Simulation summary

HSE run on CdPt5P (cadmium platinum phosphide) (P4/mmm) finished: volume = 16 Å³ per atom
GGA-PBEsol run on CaCuZn intermetallic (Imma) finished: volume = 18 Å³ per atom
PET-MAD-S 1.6 (machine-learned potential) run on Pd5Pb intermetallic (C2/m) finished: volume = 16 Å³ per atom
MACE-MPA-0+D3(BJ) (machine-learned potential) run on NaLa2TaS4O2 (P1) (remark: doubtful) finished: volume = 21 Å³ per atom